1. Cu2GaAlSe4 (space group I-4): DD-r²SCANH with spin-orbit coupling DD-r²SCANH direct–fundamental gap difference E_g,dir − E_g 0.00 eV